Simulation summary

At the r2SCAN meta-GGA level, a silicon dangling bond with two O back-bonds and one Si back-bond near the SiO2/Si(111) interface (1.4 Å into the amorphous SiO2 from interface 1, total charge 0, reaction: Si• + NH3 → Si-NH2 + H) (remark: one path at one site in one model; the released atom ends up bonded, not free; an end point may not be fully relaxed; the path dips below its end; not checked against measurements) shows an energy of the final state relative to the neutral dangling bond alone and NH3 in the gas of -0.82 eV.
According to LC-ωPBE, a Si dangling bond (backed by three Si, a model of the Pb1 centre) near the interface of Si4O5N2 on a Si(001) substrate (1.0 Å into the Si from interface 2, total charge 0, reaction: Si• + NH3 → Si-NH2 + H) (remark: one path at one site in one model; the bonds that change differ from those named; the released atom ends up bonded, not free; not checked against measurements) has an energy of the final state relative to the neutral dangling bond alone and NH3 in the gas of 0.69 eV.
At the HISS level, an As dangling bond (backed by one As, one Ga and one In) near the interface of Al2O3 on As-terminated In0.5Ga0.5As(001) (1.4 Å into the In0.5Ga0.5As from interface 2, the lower As-terminated (001) face of In0.5Ga0.5As against Al2O3, total charge 0, reaction: As• + NH3 → As-NH2 + H) (remark: one path at one site in one model; the bonds that change differ from those named; the released atom ends up bonded, not free; the products have a lower arrangement; not checked against measurements) shows an energy of the final state relative to the neutral dangling bond alone and NH3 in the gas of -0.38 eV.
At the RPBE level, an unsaturated Si bond (backing atoms Ge, Ge, O) in the vicinity of the boundary between HfO2/SiO2 and Si0.75Ge0.25(001) constrained to the Si in-plane lattice parameter (0.4 Å into the Si0.75Ge0.25 from interface 4, the lower (001) face of Si0.75Ge0.25 against SiO2, total charge 0, reaction: Si• + NH3 → Si-NH2 + H) (remark: one path at one site in one model; the bonds that change differ from those named; the end was held apart, and is no minimum; the released atom ends up bonded, not free; not checked against measurements) shows an energy of the final state relative to the neutral dangling bond alone and NH3 in the gas of 0.65 eV.
At the RPBE level, a Si dangling bond (backed by three Si) near the interface of SiO2 on Si0.75Ge0.25(001) strained to Si (0.8 Å into the Si0.75Ge0.25 from interface 2, total charge 0, reaction: Si• + NH3 → Si-NH2 + H) (remark: one path at one site in one model; the bonds that change differ from those named; the released atom ends up bonded, not free; the products have a lower arrangement; not checked against measurements) shows an energy of the final state relative to the neutral dangling bond alone and NH3 in the gas of 1.20 eV.